CaBi2SO3 (Cm) by r2SCAN -> average nearest-neighbor distance around O (CN = 3) 2.286 Å, average nearest-neighbor distance around S (CN = 3) 2.691 Å